Relaxed structures from a DFT study of the gas-phase abstraction RuCl2(CO)3 + SiCl3 → RuCl(CO)3 + SiCl4

They can include metastable forms and fragments. Learned potentials proposed many of the starting structures.

The products' complex (3 C, 5 Cl, 3 O, 1 Ru and 1 Si atoms, doublet), relaxed in ωB97X-D3(BJ):
13
pbc="F F F"
Ru 0.571 1.305 -0.235
C 2.301 0.527 -0.784
O 3.305 0.09 -1.072
C -0.322 0.575 -1.724
O -0.852 0.177 -2.657
C -1.056 2.232 0.393
O -1.972 2.772 0.78
Cl 0.295 -0.603 1.732
Cl 1.764 2.53 1.395
Cl -1.068 -3.572 2.049
Si -0.757 -2.051 0.77
Cl 0.31 -2.693 -0.813
Cl -2.521 -1.289 0.168

The reactants' complex (3 C, 5 Cl, 3 O, 1 Ru and 1 Si atoms, doublet), relaxed in ωB97X-D3(BJ):
13
pbc="F F F"
Ru 0.182 0.586 0.533
C 2.052 0.625 -0.108
O 3.131 0.656 -0.431
C -0.559 1.149 -1.188
O -0.997 1.51 -2.165
C -1.611 0.512 1.375
O -2.61 0.483 1.895
Cl 0.984 -0.304 2.481
Cl 0.229 2.95 0.823
Cl -2.103 -1.919 -0.85
Si -0.116 -1.543 -0.514
Cl 0.628 -3.13 0.505
Cl 0.788 -1.575 -2.357
